{"compound": "a free-standing (001) film of 6 cation layers cut from polar orthorhombic (Pca21) ZrO2", "system": "polar axis c, with 1 × (NH2⁻ added on the positive face and H⁺ added on the negative face) per 27 Å² cell", "method": "HSE06 on r2SCAN+rVV10 geometries", "remark": "this method missed its lab check; sensitive to the arrangement of H; the k-mesh can miss a band edge", "bulk-referenced ionization potential of the positively polarized surface [eV]": 6.18, "bulk-referenced IP on the negative side of the polarization [eV]": 7.52}
{"compound": "substrate-free HfO2 film 4 cation layers thick, cut parallel to the (001) plane of the monoclinic P21/c crystal", "system": "2 H2O(ads) per side per cell, cell area 26 Å²", "method": "one-shot HSE06 on r2SCAN+rVV10 orbitals and geometries", "remark": "this method missed its lab check; sensitive to the arrangement of H; the k-mesh can miss a band edge", "depth of the bulk valence band maximum below the average of the two surface vacuum levels [eV]": 7.01}
{"compound": "unsupported 8-cation-layer (011) slab cleaved from ferroelectric o-Hf0.5Zr0.5O2 (Pca21)", "system": "polar direction c, Hf/Zr/Hf/Zr plane sequence, per 37 Å² cell the positive face gains 1 F⁻ and the negative face an equal number of H⁺", "method": "HSE06 on r2SCAN+rVV10 geometries", "remark": "not checked against measurements; sensitive to the arrangement of H; the k-mesh can miss a band edge", "ionisation potential at the positive polar surface [eV]": 9.06, "ionization potential (IP) of the negative polar face [eV]": 6.38, "χ (P⁺ surface) [eV]": 4.09, "electron affinity (EA) on the face with negative polarisation charge [eV]": 1.42, "calculated band gap (counting any surface states) [eV]": 4.96}